α-cristobalite SiO₂(101) surface with 4.9 NH₂/nm², band of the rock of CH2 bonded to C and N (mixed with the rock of CH3 bonded to C; rock of CH3 bonded to N; the higher in wavenumber of 2 such; one mode per cell) at the reacting site after the step N-H* + Hf(NEtMe)4 → N-Hf(NEtMe)3* + HNEtMe, 1.6 nm² cell
functional: r2SCAN+rVV10
remark: one of several forms of this termination; the product may have lower forms
contribution of the assigned motion to the band: 34 %